Na2PbMnCl6 (No. 146) by r²SCAN+U+rVV10 shifted to the HSE06 gap -> long-wavelength refractive index 1.83, ε_inf 3.33, refractive index at 589 nm 1.87, long-wavelength birefringence 0.009, Δn(589 nm) 0.009, Abbe's number 26
SrCaMgSbAs (No. 36) by r²SCAN+rVV10 shifted to the HSE06 gap -> long-wavelength refractive index 2.89, ε_inf 8.35, refractive index at 589 nm 3.43, long-wavelength birefringence 0.084, Δn(589 nm) 0.173, direct-transition absorption onset at α = 1 × 10⁴ cm⁻¹ 1.98 eV
C10H18AuClCuN4O4 (No. 20) by r²SCAN+rVV10 shifted to the HSE06 gap -> long-wavelength refractive index 1.63, ε_inf 2.65, refractive index at 589 nm 1.65, long-wavelength birefringence 0.112, Δn(589 nm) 0.122, Abbe's number 50
Al2AmCmO6 (No. 44) by r²SCAN shifted to the HSE06 gap -> long-wavelength refractive index 2.06, ε_inf 4.26, refractive index at 589 nm 2.13, long-wavelength birefringence 0.061, Δn(589 nm) 0.101, Abbe's number 15